DFT results

ωB97M-V/SMD//B3LYP-D4 with no outer waters gives [BOF2(OH)]²⁻ dissolved in water (four-coordinate tetrahedral, total spin 0) an IAO partial charge of B of 0.90 e, a ⟨q_IAO⟩ of the F ligands of -0.61 e, an intrinsic atomic orbital (IAO) charge of the hydroxo ligand of -0.51 e, an IAO partial charge on the oxo oxygen of -1.18 e and a max q_IAO(H) of 0.376 e.